{"compound": "elementary step SiH3Cl* → SiH3* + Cl* on NbSi2(10-12) (Si termination) with CH3O pre-adsorbed at 7.8 per nm²", "system": "in-plane cell area 1.53 nm²", "method": "harmonic transition-state theory on RPBE//rev-vdW-DF2", "remark": "the surface itself rearranges; the layer rearranges into a higher form than its reference, and a lower one may exist; the saddle has no imaginary mode on a rigid slab; the barrier may be too low, as DFT didn't follow the whole path", "log10 of the reverse rate coefficient in s⁻¹ per surface site at 300 °C, for unit coverages of the reacting species": -0.5}
{"compound": "cubic diamond (C)", "system": "substitutional oxygen atom paired with a substitutional oxygen atom, charge +1, spin 1/2, about Cs symmetry, nucleus: C with 4 C at 1.53 to 1.55 Å, 2.33 Å from the atom with the most spin, mean of 2 alike", "method": "DD-PBE0 on HSE06 geometries", "carbon-13 contact hyperfine coupling [MHz]": 42.7, "axial component b of the carbon-13 hyperfine tensor (A∥ = a + 2b) [MHz]": 4.30, "Voronoi spin population of the atom [electrons]": 0.038}
{"compound": "a Si dangling bond (backed by three N) with Al in place of the Si near the interface of Si3N4 on the polar faces of Al0.25Ga0.75N", "system": "1.0 Å into the amorphous Si3N4 from interface 2, the N face, (000-1), of Al0.25Ga0.75N against Si3N4", "method": "HISS", "remark": "one site in one model; a hybrid's energy for a metal is a doubtful reference; not checked against measurements", "passivation reaction energy (negative if exothermic) exchanging atoms with fcc Al and Si (Fermi level at mid-gap of Al0.25Ga0.75N) [eV]": -0.73}
{"compound": "amorphous SiO2 with 4.1 Si-CH3 groups/nm²", "system": "C atom (in a molecule with no bond to the surface; bonded to 3 H and C; 3.5 Å above the adsorbate-free surface's top heavy atom; one of 2 alike) of intact adsorbed (3-aminopropyl)triethoxysilane, surface concentration Γ = 0.69 nm⁻²", "method": "HSE06 ΔSCF on r2SCAN+rVV10 geometries", "remark": "not checked against measurements; one small patch, and a learned potential made the glass", "core-level C 1s binding-energy shift (relative to C bonded to 3 H and C in gaseous APTES) [eV]": -0.19}
{"compound": "BN", "space_group": "F-43m", "system": "antisite boron on the nitrogen sublattice, charge state 0, S = 1, approximately Cs symmetry", "method": "PBEsol on HSE06 geometries", "remark": "such values missed their lab check; the ground state is unsure; not corrected for spin contamination", "spin-spin dipolar zero-field splitting parameter D [MHz]": 6639, "absolute value of the rhombic ZFS parameter E (spin-spin part) [MHz]": 387}
{"compound": "cubic Y2O3", "space_group": "Ia-3", "system": "hydrogen in an interstitial position paired with yttrium-site silicon, charge +2, C1 symmetry, local vibrational mode: the highest of 7, mainly a stretch of O-H", "method": "r²SCAN", "remark": "rough, as the stretch pulls hard on its neighbours", "harm. freq. [cm-1]": 3299, "wavenumber ν̃ in the harmonic approximation for ²H on the defect's H site [cm-1]": 2400, "harmonic vibrational frequency with ¹⁸O substituted for ¹⁶O at an O site 0.99 Å from the defect H atom [cm-1]": 3288}
{"compound": "β-Si3N4(0001) termination carrying 6.0 NH2 + 6.0 NH per nm²", "system": "Hf atom (in Cl3H5HfN3Ti; bonded to 3 N, and to 3 N of the surface) of the adsorbed product of the step Hf-N-H* + TiCl4 → Hf-N-TiCl3* + HCl (earlier: HfCl4 binds at N-H and loses Cl as HCl, then NH3 replaces the grafted group's Cl with NH2, releasing HCl (three times)), surface concentration Γ = 0.67 nm⁻²", "method": "PBEsol ΔSCF on r2SCAN+rVV10 geometries", "remark": "its lab check passed, but had no case like this; its calibration, in a metal, may not carry over; the product may have lower forms; less sure for a transition metal in a compound", "Hf 4f7/2 core-level binding energy (CLBE, from the surface's pre-adsorption vacuum level, aligned to one measured peak) [eV]": 19.21}
{"compound": "amorphous In-Ga-Zn-O (In:Ga:Zn = 5:1:6)", "system": "O atom (bonded to 1 In and 2 Zn; 3.97 Å from the defect) at interstitial H (charge +1; as a hydroxyl; nearest metals In at 2.4 Å, Zn at 2.5 Å, In at 2.6 Å, In at 2.7 Å and In at 3.0 Å)", "method": "HSE06 on r2SCAN geometries", "remark": "such values missed their lab check; a learned potential made the glass", "¹⁷O NMR quadrupolar coupling parameter C_Q [MHz]": -3.37}
{"compound": "surface-hydroxylated m-HfO2(001) (7.6 OH_br/nm²)", "system": "Cl atom (in Cl2HHfO; bonded to Hf; one of 2 alike) of the adsorbed product of the step O-HfCl3* + H2O → O-HfCl2(OH)* + HCl (earlier: HfCl4 binds at O-H and loses Cl as HCl), surface concentration Γ = 0.95 nm⁻²", "method": "HSE06 ΔSCF on r2SCAN+rVV10 geometries", "remark": "its lab check passed, but had no case like this; the product may have lower forms", "Cl 2p3/2 core-level binding energy (CLBE, from the surface's pre-adsorption vacuum level, aligned to one measured peak) [eV]": 203.42}
{"compound": "single Mg atom adsorbed on Ir(111)", "system": "unreacted with the surface", "method": "RPBE", "remark": "the same calculation in r2SCAN+rVV10 missed its lab check", "binding energy relative to the free atom (positive = bound) [eV]": 2.19}
{"compound": "the reaction HI* → H* + I* on Ru(0001) precovered with 5.9 C2H5 per nm²", "system": "1.02 nm² cell", "method": "r2SCAN+rVV10//rev-vdW-DF2", "remark": "not checked against measurements", "ΔE_rxn (species adsorbed separately) [eV]": -2.33}
{"compound": "bare β-Ga2O3(010)", "system": "ordered monolayer of the amine C10H6F17N (R-NH2 → RNH2*, R = 1H,1H,2H,2H-perfluorodecyl), 1.46 molecules per nm², 1 per cell", "method": "BEEF-vdW on rev-vdW-DF2 geometries", "remark": "this kind of calculation missed its lab check; such changes were mostly too negative", "change in work function after coating, taken as the vacuum-level step with band bending neglected [eV]": -0.65}
{"compound": "SiH2N(CH3)2* → N(CH3)2* + SiH2* on Co/Si-terminated CoSi2(110)", "method": "r2SCAN+rVV10//rev-vdW-DF2", "remark": "the same calculation in rev-vdW-DF2 missed its lab check; the saddle has no imaginary mode on a rigid slab; the barrier may be too low, as DFT didn't follow the whole path", "forward barrier E_a,fwd, referenced to the adsorbed reactant [eV]": 0.78}
{"compound": "4H-SiC", "system": "oxygen in an interstitial position paired with silicon-site magnesium, 4H polytype, charge -1, Cs symmetry, local vibrational mode: the 2nd highest of 2, mostly of atoms other than the defect's O", "method": "r²SCAN", "kinetic energy distribution (KED) fraction for one carbon atom 1.36 Å from the defect's oxygen": 0.76, "fractional contribution of a nearby silicon atom to the kinetic energy of the mode (greater of 2 such contributions)": 0.10, "squared amplitude of the normalized mass-weighted eigenvector on a nearby Si atom (smaller value of 2 such atoms)": 0.10}
{"compound": "initially adsorbate-free p(2×2) asymmetric-dimer Si(100) slab with F added at an areal density of 13.5 nm⁻²", "system": "one impact of a neutral 5 eV H atom, normally incident, aim offset 0.1 Å from the highest Si atom, line passing F (0.8 Å above the top) at 1.30 Å and F (0.6 Å above the top) at 1.50 Å, slab 0 K, depth origin at the host's highest atom, increasing downward, negative above", "method": "r2SCAN molecular dynamics", "remark": "one trajectory, not a mean", "potential energy gain after 0.3 fs [eV]": -0.02, "potential energy gain after 2.3 fs [eV]": 0.01, "potential energy gain after 4.4 fs [eV]": 0.28, "potential energy gain after 6.8 fs [eV]": 1.69, "potential energy gain after 8.9 fs [eV]": 4.17, "potential energy gain after 10.5 fs [eV]": 0.88}
{"compound": "polar orthorhombic (Pca21) Hf0.5Zr0.5O2 with Sr on 3.12% of the cation sites and compensating vacancies on 1.56% of the O sites", "system": "clamped to the polar phase's (111) plane at +2% biaxial strain, in its own lowest orientation, one quasi-random Zr16Hf15SrO63 cell", "method": "r2SCAN+rVV10", "mean Bader charge on Sr atoms [e]": 1.59, "mean Bader charge on Hf atoms [e]": 2.73, "mean Bader charge on Zr atoms [e]": 2.69, "mean Bader charge on O atoms [e]": -1.36}
{"compound": "gallium zinc oxide (amorphous, 5 Ga per 1 Zn)", "system": "Ga atom (with a share of the trapped electrons; neighbours O at 1.88, 1.92 and 1.95 Å; nearest metal Ga at 2.49 Å; 4.66 Å from the defect) at interstitial H (charge -1; as a hydroxyl; nearest metals Ga at 2.4 Å, Ga at 2.5 Å, Ga at 2.6 Å, Ga at 2.6 Å and Ga at 2.9 Å)", "method": "LAK on r2SCAN geometries", "remark": "such values missed their lab check; a learned potential made the glass; metals trap two of the electrons; includes a lasting rearrangement of the glass; the sign means little, as η is near 1", "⁷¹Ga C_Q [MHz]": -16.2, "electric-field-gradient (EFG) asymmetry η": 0.99}
{"compound": "rutile TiO2", "space_group": "P42/mnm", "system": "Zn on Ti's site, net spin 1 μB at charge -1 and 0 μB at charge -2", "method": "HSE", "remark": "one charge is never the lowest (negative U); depends on the cell's size; from an extrapolated curve; such values missed their lab check", "relaxation energy in charge state -1, from the equilibrium geometry of charge state -2 [eV]": 1.28, "Huang–Rhys factor in charge state -1, starting from the geometry of charge state -2": 38}
{"compound": "amorphous Ga-Zn oxide (Ga:Zn = 1:1)", "system": "Zn atom (neighbours O at 1.91, 2.00 and 2.12 Å; H at 1.58 Å; nearest metal Zn at 2.92 Å; 1.58 Å from the defect) at an O vacancy with one H 2.2 Å away (charge -1; as H on metal; the missing O was bonded to 1 Ga and 3 Zn; the metals nearest to the vacant site are Zn at 1.5 Å, Zn at 1.9 Å, Zn at 2.1 Å, Ga at 2.3 Å and Ga at 3.4 Å)", "method": "HSE06 ΔSCF on r2SCAN geometries", "remark": "not checked against measurements; a learned potential made the glass; the structure isn't a minimum in HSE06; metals trap two of the electrons; without the cell's charged background, about 0.2 eV higher per unit of positive charge", "Zn 2p core-level shift (CLS) from the mean Zn binding energy in the pristine film [eV]": -0.21}
{"compound": "ZrB2", "space_group": "P6/mmm", "system": "vacancy-assisted indium migration, on the Zr sublattice, in a pair with one Zr vacancy", "method": "r²SCAN", "remark": "this method missed its lab check; may not be converged with the cell's size", "E_a for diffusion at constant c_v [eV]": 5.06}
{"compound": "the reaction SiH3CH3* → CH3* + SiH3* on Si-terminated tetragonal MoSi2(112) precovered with 3.6 (Cp) per nm²", "system": "1.65 nm² cell", "method": "rev-vdW-DF2", "remark": "this method missed its lab check on clean surfaces' barriers; the barrier may be too high, as the path starts above the reactants' lowest state; the layer rearranges into a higher form than its reference, and a lower one may exist; the search may have missed a lower arrangement of the layer; the clean surface was searched harder than the layer; the clean surface's cell may differ in width; it binds differently on the clean surface", "change in transition-state energy from the clean surface, with both energies relative to the gas [eV]": 1.32}
{"compound": "Pmc2₁ MgZnO2 with an Mo-for-Zn substitution level of 3.12% (6.6×10²⁰ cm⁻³)", "system": "ordered alloy, periodic array of neutral dopants, at the undoped r2SCAN lattice, site symmetry 1, no spin-orbit coupling", "method": "r²SCAN", "remark": "not checked against measurements; another form is close in energy, and other methods may prefer it", "average energy of the third-lowest majority-spin Mo-d-derived state in the conduction band, referenced to the valence band maximum [eV]": 4.80, "bottom of the third-lowest majority-spin Mo d level in the conduction band (above the valence band edge) [eV]": 4.42, "top of the third-lowest majority-spin Mo d level in the conduction band (above the valence band edge) [eV]": 5.05, "filling of the third-lowest majority-spin Mo d level in the conduction band [%]": 0.0, "share on Mo of the third-lowest majority-spin Mo d level in the conduction band [%]": 35}
{"compound": "cyclo[CH(SiCl2)CHCHCHCH] adsorbed on Si/Ti-terminated C54-TiSi2(131) (axes a < b < c)", "method": "RPBE//rev-vdW-DF2", "remark": "the same calculation in rev-vdW-DF2 missed its lab check; some starts fell apart, so it may be short-lived", "formation energy ΔE_f with respect to gaseous HCl, SiH4, CH4 and H2 [eV]": 4.24}
{"compound": "amorphous In-Ga-Zn-O (In:Ga:Zn = 1:4:1)", "system": "O atom (bonded to 3 Ga at 1.86 to 1.90 Å), defect-free quenched configuration #8", "method": "LAK on r2SCAN geometries", "remark": "such values missed their lab check; a learned potential made the glass", "¹⁷O NMR quadrupolar coupling parameter C_Q [MHz]": 4.57}
{"compound": "Mo3Si", "space_group": "Pm-3n", "system": "boron in an interstitial position, p(B2H6) = p(H2) = 1 bar, assuming no compound formation", "method": "PBEsol on rescaled r2SCAN geometries", "remark": "not checked against measurements", "log10 of the boron solubility (atoms per host atom) at 100 °C": -38.3, "log10 of the boron solubility (atoms per host atom) at 400 °C": -18.6, "log10 of the boron solubility (atoms per host atom) at 800 °C": -9.3}
{"compound": "B solute at the Σ9 (114)[1-10] STGB in fcc Rh", "system": "interstitial, 3.26 solute atoms/nm²", "method": "PBEsol + Landauer transport", "remark": "the same calculation in r2SCAN missed its lab check on pure metals' clean boundaries; may not be converged", "change in specific resistance relative to the clean grain boundary [fΩ m²]": 0.103, "ASR (area-specific resistance) [fΩ m²]": 0.522, "⟨R⟩, average electron reflection probability [%]": 55.2, "area-normalized Landauer conductance [×10¹⁵ S/m²]": 1.056}
{"compound": "gallium zinc oxide (amorphous, 2 Ga per 1 Zn)", "system": "O atom (bonded to 3 Ga; 3.51 Å from the defect) at interstitial H (charge +1; as a hydroxyl; nearest metals Ga at 2.4 Å, Zn at 2.5 Å, Zn at 2.6 Å, Ga at 2.8 Å and Ga at 3.1 Å)", "method": "r²SCAN", "remark": "not checked against measurements; a learned potential made the glass; without the cell's charged background, about 0.2 eV higher per unit of positive charge; with the core hole its sign may differ", "O 1s binding energy shift in the initial-state approximation, relative to the O mean in the pristine film [eV]": 0.41, "initial-state O 1s core-level binding energy shift relative to the same atom in the defect-free structure [eV]": 0.03}
{"compound": "argutite (GeO2)", "system": "germanium-site iron, spin-polarized, total moment 2 μB at charge state 0 and 3 μB at charge state -1, not the lowest-energy structure but a metastable one at charge state -1", "method": "HISS + one-dimensional multiphonon theory with HSE06 coupling", "remark": "a lower electronic state was found; other routes probably dominate; such values missed their lab check badly, and real capture can be far faster", "direct multiphonon-emission cross section for valence-band hole capture at 300 K, q = -1 [cm²]": 4.7e-21}
{"compound": "sinoite (Si2N2O)", "system": "antisite nitrogen on the oxygen sublattice paired with antisite nitrogen on the oxygen sublattice, spin-1/2 center with charge -1, near-Cs symmetry", "method": "PBEsol on HSE06 geometries", "remark": "this charge is never the stable one", "sum of N atomic spin populations [electrons]": 0.96, "sum of O atomic spin populations [electrons]": 0.02, "sum of Si atomic spin populations [electrons]": 0.02}
{"compound": "cubic BAs", "space_group": "F-43m", "system": "chlorine in an interstitial position, in the lowest-energy configuration along its migration path", "method": "HSE", "remark": "not checked against measurements", "min eig(P_ij), elastic dipole tensor, q = -1, E_F − E_VBM = 0 (positive for expansion) [eV]": 8.6, "intermediate principal double-force moment of the defect (elastic dipole, positive = expansive), charge -1, Fermi level at the top of the valence band [eV]": 8.7, "largest principal elastic dipole component, q = -1, Fermi level referenced to and set at the VBM (positive sign for lattice dilation) [eV]": 46.0}
{"compound": "c-In2O3", "system": "indium-site rhodium, charge +2, spin 1, on the In site with 6 O at a mean 2.18 Å, about Ci symmetry, nucleus: Rh with 6 O at 1.87 to 2.03 Å, part of the defect and with the most spin", "method": "r2SCAN on HSE06 geometries", "Voronoi spin population of the atom [electrons]": 1.084}
{"compound": "InGaZnO4", "space_group": "P2/m", "system": "indium-site tungsten paired with gallium-site tin, cation-ordered structure, In site coordinated by 6 O, average distance 2.19 Å, total magnetic moment 1 μB for q = +3 and 2 μB for q = +2", "method": "HISS", "remark": "the same atoms are lower as another defect; the pair isn't bound at some charges; such values missed their lab check", "photoluminescence linewidth at 0 K for recombination of a valence-band hole with the defect in charge state +2 [eV]": 0.47}